Within B3LYP-D4/C-PCM with 12 explicit outer waters, [Mg(C10H12N2O8)(H2O)]2- (solvent: water) (pentagonal bipyramidal, singlet, ligand bound by 2 amine N and 4 carboxyl O; ligand, in any protonation state: ethylenediaminetetraacetate) is found to have a mean bond length from Mg to the ligand's carboxyl O of 2.087 Å, a mean bond length from Mg to the ligand's amine N of 2.503 Å, a mean bond length from Mg to water of 2.158 Å, a number of hydrogen bonds donated to the outer waters of 2 and a number of hydrogen bonds accepted from the outer waters of 10.